Simulation summary

Calculations on a surface W atom (bonded to H and 10 W, and to S of the adsorbate; 0.1 Å above the adsorbate-free surface's top heavy atom) beside the adsorbed product of the step EtSH → SEt* + H* (EtSH dissociates at a bond to H) on pristine W(110) (coverage 0.88 × 10¹⁴ cm⁻²) with r2SCAN+rVV10 (remark: the product may have lower forms) yield a bond length W-H of 2.00 Å, a shortest bond length W-W of 2.74 Å, a longest bond length W-W of 3.22 Å and a bond length W-S (to the adsorbate) of 2.42 Å.